Calculated properties

PBEsol+U gives L12 Al3Dy a mean density of states in a window of roughly ±0.2 eV centred on EF of 1.555 states/eV per atom, a mean magnitude of the group velocity on the Fermi surface of 1.788 10⁵ m/s, a spin polarization near the Fermi level of -81.06 % and a largest on-site spin moment of 4.562 μ_B.
r2SCAN+rVV10 predicts that Bi3Ba (Pm-3m) has a mean density of states in a window of roughly ±0.2 eV centred on EF of 0.598 states/eV per atom.